DFT results

Ge3Hf3N8 (#166), +3% biaxial strain in the (11-20) plane by HSE06 -> calculated Eg 2.2 eV
PtS6SnTi (#146), at 8 GPa by SCAN+rVV10 (remark: doubtful: the gap is so narrow that the bands may be crossed or inverted) -> calculated Eg 0.1 eV
CdPb5Se6 (#12) by SOGGA11-X -> calculated Eg 2.7 eV
ordered InAs0.8Sb0.2 (#119), +1.6% uniaxial strain along [001] by SOGGA -> calculated Eg 0.0 eV